DFT results

DFT-HSE06 predicts that Cs₂KLaCl₆ in Fm3̄m has a calculated band gap of 6.35 eV. DFT-PBE predicts that CsTlBa₂I₆ in R3 has a calculated band gap of 3.95 eV.